[DFT-r2SCAN] YCu2Si2 (I4/mmm): principal component of the electric field gradient at the yttrium site = 1.40 ×10²¹ V/m², Y-site field-gradient asymmetry parameter = 0.00, principal component of the electric field gradient at the copper site = -1.39 ×10²¹ V/m², Cu-site field-gradient asymmetry parameter = 0.00, size of the Cu NMR quadrupolar coupling CQ = 7.37 MHz, highest-frequency Cu NQR line = 3.69 MHz